Compound; Symmetry; Case; Functional; Remark; Result
Ge; Fd-3m; ordered alloy with Ga on 1 of 16 Ge sites, neutral Ge15Ga cell of symmetry F-43m, in shear on (111) along [11-2], other stresses relaxed; GGA-PBEsol; -; "Cauchy shear stress τ under 1.4% shear deformation 0.42 GPa; Cauchy shear stress τ under 3.5% shear deformation 1.08 GPa; Cauchy shear stress τ under 7% shear deformation 2.06 GPa; Cauchy shear stress τ under 10.5% shear deformation 3.00 GPa; Cauchy shear stress τ under 14% shear deformation 3.79 GPa; Cauchy shear stress τ under 17.5% shear deformation 4.35 GPa"
CdSe; F-43m, no. 216; under (111)[1-10] shear, all other stress components relaxed; GGA-PBEsol; -; "Cauchy shear stress τ under 1.4% shear deformation 0.15 GPa; Cauchy shear stress τ under 3.5% shear deformation 0.39 GPa; Cauchy shear stress τ under 7% shear deformation 0.75 GPa; Cauchy shear stress τ under 10.5% shear deformation 1.09 GPa; Cauchy shear stress τ under 14% shear deformation 1.39 GPa; Cauchy shear stress τ under 17.5% shear deformation 1.63 GPa"
InAs; F-43m, no. 216; under (111)[1-10] shear, all other stress components relaxed; RPBE; -; "Cauchy shear stress τ under 21% shear deformation 3.32 GPa; Cauchy shear stress τ under 24.5% shear deformation 3.60 GPa; Cauchy shear stress τ under 28% shear deformation 3.77 GPa; Cauchy shear stress τ under 31.5% shear deformation 3.86 GPa; Cauchy shear stress τ under 33.3% shear deformation 3.89 GPa; Cauchy shear stress τ under 35% shear deformation 3.86 GPa"
NbN; Fm-3m; under a constant hydrostatic tension of 2 GPa, in shear on (110) along [1-10], other stresses relaxed, stress and strain counted from the hydrostatic state; r²SCAN; in r2SCAN the structure is unstable, or nearly so, even before it's strained; "Cauchy shear stress τ under 1.4% shear deformation 3.72 GPa; Cauchy shear stress τ under 3.5% shear deformation 8.72 GPa; Cauchy shear stress τ under 7% shear deformation 16.1 GPa; Cauchy shear stress τ under 10.5% shear deformation 21.5 GPa; Cauchy shear stress τ under 14% shear deformation 24.1 GPa; Cauchy shear stress τ under 17.5% shear deformation 24.5 GPa"